Task: estimate the r2SCAN meta-GGA result for monoclinic Zn$_3$Mg$_2$SeS$_4$ in Cm.
Answer: theoretical energy gap 2.74 eV

Task: estimate the HSE06 hybrid DFT result for monoclinic MgLu$_2$Te$_4$ in P2/m.
Answer: theoretical energy gap 1.11 eV

Q: What does HSE06 hybrid DFT give for orthorhombic Be$_2$CdSe$_3$ in Fdd2?
A: The theoretical energy gap is 3.36 eV.

Task: estimate the HSE06 hybrid DFT result for Bi4HfSi5O18 in Pm.
Answer: theoretical energy gap 5.18 eV